substitutional tantalum (Ta_Hf) near the interface in an amorphous HfO$_{2}$-on-SiO$_{2}$ stack, both layers amorphous, 0.1 Å from interface 2 in a-HfO$_{2}$, coordinated by 7 O; TASK (remark: one site in one model; the glass itself may hold the carrier; includes a wider rearrangement of the stack; not converged with the cell's size; the same calculation in HSE06 missed its lab check); (-3/-4) charge transition level above the a-HfO$_{2}$ VBM: 5.07 eV
O_i point defect near the interface of a-HfO$_{2}$ on a-Al$_{2}$O$_{3}$, inside the amorphous HfO$_{2}$ film, 4.4 Å off interface 2, +2 state bonded to 1 hafnium and 2 oxygen, -2 state bonded to 3 hafnium; TASK (remark: one site in one model; one charge is only metastable; the glass itself may hold the carrier; not converged with the cell's size; the same calculation in HSE06 missed its lab check); (-1/-2) charge transition level above the a-HfO$_{2}$ VBM: -0.01 eV